First-principles data

Crystal; Space group; Functional; Static index of refraction (electronic only); Optical dielectric constant; Refractive index at a wavelength of 589 nm; Long-wavelength Δn; Birefringence at a wavelength of 589 nm; Photon energy at which the direct absorption coefficient reaches 1 μm⁻¹ [eV]
CrNaGeSe3; P21/m; r2SCAN+rVV10 shifted to the HSE06 gap; 3.03; 9.17; 3.60; 0.580; 0.907; 1.41
Cs2NbSe2S; C2/m; r2SCAN+rVV10 shifted to the HSE06 gap; 2.12; 4.51; 2.32; 0.233; 0.349; 2.09